Computed values

Crystal & Symmetry & Functional & r2SCAN work of adhesion W$_{ad}$ to α-Al₂O₃(0001) [J/m^2] & W$_{adh}$/(2γ_film) on a sapphire(0001) substrate calculated with r²SCAN \\
\hline
Zr$_2$MoPd & P4/mmm, no. 123 & r²SCAN & 1.45 & 0.43 \\